When randomly distributed substitutional Zn on Ru sites in RuAl (ruthenium monoaluminide) (Pm-3m) (mean over directions with stationary atoms, defect-to-lattice-site ratio 11.8:100, or 24% of the ruthenium positions) is calculated with r2SCAN + Kubo-Greenwood on PBEsol geometries, the ρ<sub>0</sub> is 102 μΩ cm and the residual resistivity per unit defect concentration is 8.6 μΩ cm per % of sites.